Task: estimate the BLYP result for the (010) surface of La5NS4 [R-3m] (7.9 Å film).
Answer: work function φ 1.46 eV

Task: estimate the r²SCAN-L result for Zn substituting for In in AgCuInGaSe4 [I-4] (1 in 4) (remark: doubtful: it includes the strain energy of another functional's geometry).
Answer: energy of substitution 0.34 eV

Task: estimate the HISS result for the point defect Hf_Sc in Sc3C2 [R-3c] (1-in-18 replacement) (remark: doubtful: the cells may differ in a second way, such as a distortion that only some of them made, so their differences needn't come from the stated change).
Answer: density of states within about 0.4 eV of the Fermi energy 0.321 states/eV per atom

Q: What does MS0 give for AgPd2Bi [P4/mmm] (remark: doubtful)?
A: The density of states within about 0.4 eV of the Fermi energy is 0.411 states/eV per atom.